Calculated properties

transition-state theory on rev-vdW-DF2//r2SCAN+rVV10 gives (cyclopentadienyl)trimethoxohafnium adsorbed on OH-terminated amorphous HfO₂ (6.7 OH nm⁻²) (in-plane cell area 1.19 nm²) (remark: not checked against measurements; one patch of a glass that a learned potential made) a molecular desorption activation energy from the local Arrhenius slope at 250 °C of 2.16 eV, a log10(k_des/s⁻¹) for molecular desorption at 150 °C of -0.9, a log10(k_des/s⁻¹) for molecular desorption at 250 °C of 4.0, a log10(k_des/s⁻¹) for molecular desorption at 350 °C of 7.3 and a log10(k_des/s⁻¹) for molecular desorption at 450 °C of 9.7.
r2SCAN+rVV10 gives tricarbonyl(2,3-dimethylbutadiene)ruthenium adsorbed on methylated amorphous SiO2 (a model of SiOCH), with 2.8 Si-CH3 and 1.4 OH per nm² (1.45 nm² cell) (remark: one patch of a glass that a learned potential made; the slab may have a lower form) an adsorption-induced dipole moment per cell, positive if its positive end points away from the surface of -0.15 e Å, a ZPE correction to E_ads of 0.04 eV and a harmonic ΔS of adsorption at 250 °C and 1 bar of -205 J/(mol K).
LAK with a full core hole on r2SCAN geometries predicts that an O atom (neighbours Zn at 1.92 Å (which has 4 O), Ga at 1.99 Å (5 O), In at 2.05 Å (4 O), Zn at 2.14 Å (5 O); 1.76 Å from the defect) at an O vacancy (charge +2; the missing O was bonded to 2 In and 2 Zn; nearest metals Zn at 1.6 Å, Zn at 1.9 Å, In at 2.5 Å, In at 2.6 Å and Ga at 3.0 Å) in a-InGaZnO₄ cooled at a rate of 270 × 10¹² K/s (broadened by 1 eV, energy scale aligned to the experimental peak of ZnO) (remark: such values missed their lab check; a learned potential made the glass; includes a lasting rearrangement of the glass) has an O K-edge XANES onset energy at σ = 0.25 Mb of 531.68 eV, an intensity-weighted mean energy of the O K-edge absorption (528–548 eV) of 538.80 eV, an energy position of peak 1 of 4 in the O K-edge X-ray absorption near-edge structure of 533.4 eV, an E_peak (O K-edge XAS, 2nd of 4 peaks) of 540.2 eV, an O K-edge absorption peak energy (3rd of 4 peaks) of 542.4 eV and a 4th peak energy in O K-XANES (of 4 peaks) of 547.2 eV.
ωB97M-V//ωB97X-D3(BJ) gives the gas-phase dissociative ionization e⁻ + InMe(iPr) → In(iPr)⁺ + CH3 + 2 e⁻ (remark: not checked against measurements) a thermochemical reaction threshold ΔE(0 K) of 7.82 eV.
r2SCAN+rVV10 on rescaled rev-vdW-DF2 geometries gives Al/Ni-terminated NiAl(110) with one Al atom 4.2 Å below the surface replaced by W (remark: the same calculation in rev-vdW-DF2 missed its lab check on pure metals) a W_Al defect formation energy with chemical potentials from solid W and solid Al of 2.59 eV.
r2SCAN+rVV10 predicts that a (110)-cut slab of B1-MgO (Fm-3m) with 10 cationic layers and vacuum on both sides (2×2 supercell, 1 NH₃ adsorbed on each surface per 50 Å² cell) (remark: not checked against measurements) has an effective coordination number (ECoN) of cation layer 1, counted from the surface (average of the two surfaces) of 4.2, an effective coordination number (ECoN) of cation layer 2, counted from the surface (average of the two surfaces) of 5.9, an effective coordination number (ECoN) of cation layer 3, counted from the surface (average of the two surfaces) of 6.0, an effective coordination number (ECoN) of cation layer 4, counted from the surface (average of the two surfaces) of 6.0 and an effective coordination number (ECoN) of cation layer 5, counted from the surface (average of the two surfaces) of 6.0.
HSE gives a boron–nitrogen divacancy (VB–VN) in hexagonal boron nitride (at the measured lattice, charge -1, spin 1/2, about C2v symmetry, nucleus: B with 3 N at 1.40 to 1.50 Å, 1.4 Å from the atom with the most spin, mean of 2 alike) a nuclear quadrupole coupling constant of ¹¹B of 3.41 MHz, an EFG asymmetry parameter η of 0.41, an integrated spin magnetization in the atom's Voronoi volume of 0.012 electrons, a spin-up minus spin-down s occupation in the atom's PAW sphere of 0.003 electrons and a N_p↑ − N_p↓ in the atom's PAW sphere of 0.003 electrons.
HSE predicts that As₂BaPd₂ [#123] (after r2SCAN structural relaxation) has a product of bulk resistivity and electron mean free path for current along a, with constant mean free path of 19.5 ×10⁻¹⁶ Ω m², a ρ₀λ product along c (constant mean free path approximation) of 34.2 ×10⁻¹⁶ Ω m² and a ρ_0λ from the directionally averaged conductivity in the constant-mean-free-path approximation of 22.8 ×10⁻¹⁶ Ω m².
r2SCAN+rVV10 gives the reaction O-H* + Ru(tmm)(CO)3 → O-Ru(CO)3(tmm·H)* (Ru(tmm)(CO)3 = tricarbonyl(trimethylenemethane)ruthenium) at a full inhibitor layer of (dimethylamino)trimethylsilane (bound by SiMe3(NMe2) + H* → SiC3H9* + C2H7N; 2.0 per nm²), less one molecule per cell, on β-Si₃N₄(0001) surface terminated with 6.0 OH nm⁻² and 6.0 NH nm⁻² (in-plane cell area 1.50 nm²) (remark: the slab has a lower form) a reacting H-C distance at the transition state of 1.22 Å, a reacting Ru-O distance at the transition state of 3.02 Å, a reacting O-H distance at the transition state of 1.63 Å and a reacting Ru-C distance at the transition state of 2.47 Å.
r2SCAN+rVV10//rev-vdW-DF2 predicts that the dissociation step *CCCCC → *CCC + *C2 on the (110) facet of RhAl terminated by both Al and Rh (remark: the same calculation in rev-vdW-DF2 missed its lab check) has an intrinsic activation energy of the surface step, from the adsorbed reactant of 1.60 eV.
r2SCAN+rVV10 gives one NH3 molecule in a-SiCN:H with 39 at.% H (modeled as Si₃₆N₂₂C₂₈H₅₄) (in one cell's bottleneck (nearest atom of the empty glass 1.88 Å from its center), at the TS, where the tightest contact is H···H at 1.65 Å) (remark: the glass is a bond-switching model; a lower path may be missing) a molecular Bader charge of -0.01 e, a max. bond length (molecule) of 1.023 Å, a maximum atomic displacement of the glass of 1.08 Å and a distortion energy of the glass matrix of 0.17 eV.
LAK on r2SCAN geometries gives an O atom (bonded to 3 In and 1 Zn; 2.85 Å from the defect) at an O vacancy holding one H (charge +1; as H on metal; the missing O was bonded to 2 In and 1 Zn; nearest metals In at 1.9 Å, In at 2.2 Å, Zn at 3.0 Å, Ga at 3.2 Å and In at 3.7 Å) in amorphous multicomponent oxide with In, Ga and Zn cations in a mole ratio of 3:1:1 (remark: such values missed their lab check; a learned potential made the glass; includes a lasting rearrangement of the glass) an oxygen-17 quadrupolar coupling C_Q of 2.89 MHz.